DFT results

Calculations on a nanosheet of PbAt2 [P63mc] (2L) with r2SCAN+rVV10 yield an energy of cleavage of 0.22 J/m^2.

With vdW-DF, we obtain for a nanosheet of In2Ga2Se3Te [Pm] (3L) an energy of cleavage of 0.15 J/m^2.

Calculations on a nanosheet of Zr2S3Se [C2/m] (number of layers: 1) with HSE06+D3 yield an energy of cleavage of 0.21 J/m^2.

Calculations on a nanosheet of CoAsO4 [C2/m] (number of layers: 1) with PET-OMAD-S+D3(BJ) (machine-learned potential) yield an energy of cleavage of 0.43 J/m^2.

Calculations on a sheet of Sb2OSSe [C2/m] (1 layer) with r2SCAN+D3(BJ) yield an energy of cleavage of 0.41 J/m^2.

With rVV10, we obtain for a nanosheet of NbSn2S6 [P-31m] (number of layers: 1) an energy of cleavage of 0.36 J/m^2.

Calculations on a sheet of AgNCO [P21/m] (2 layers) with r2SCAN+D3(BJ) yield an energy of cleavage of 0.71 J/m^2.

With r2SCAN+D3(BJ), we obtain for a nanosheet of ZrS2I2 [C2/m] (number of layers: 1) an energy of cleavage of 0.20 J/m^2.